Simulation summary

We ran PBE+rVV10L on ordered W0.5Mo0.5 in Cmmm (remark: doubtful: it includes the strain energy of another functional's geometry) and found that its total energy with respect to the P21/m structure is -1.00 meV atom⁻¹.
When ordered Mg0.75Zn0.25O in R-3m is calculated with MACE-MPA-0 (machine-learned potential), the total energy with respect to the P21/m structure is 2.04 meV atom⁻¹.
When hexagonal MoTe2 is calculated with LDA (VWN) (remark: doubtful: it includes the strain energy of another functional's geometry), the total energy with respect to the P21/m structure is -18.73 meV atom⁻¹.
We ran MACE-MPA-0 (machine-learned potential) on LiV2O4 in Fd-3m (started as Imma) and found that its total energy with respect to the P21/m structure is -55.86 meV atom⁻¹.